Crystal & Symmetry & Case & Functional & Electronic DOS in a window of about ±0.4 eV centered on the Fermi energy [states/eV per atom] \\
\hline
Ba$_5$Ga$_5$Sn & P$\bar{6}$m2, hexagonal & yttrium atom occupying a barium lattice site (Y$_{Ba}$) (14-fold site), 1 of 15 replaced & LDA & 0.428 \\
Sn$_3$Ge$_4$Si$_5$ & P1, triclinic & neutral vacant germanium site (Va$_{Ge}$) (site 4 of 4), 24 atoms per supercell & optB86b-vdW & 0.202 \\